crystal & space group & theory & remark & ΔH$_{mix}$ relative to HfGa$_2$Al$_3$ (P$\bar{4}$m2) and TiGa$_2$Al$_3$ (P$\bar{4}$m2) [meV per atom] \\
\hline
Al$_6$Ga$_4$TiHf & I$\bar{4}$2m & PET-OMAD-S (machine-learned potential) & doubtful: the cell and its end members may not have kept one structure & 5.945 \\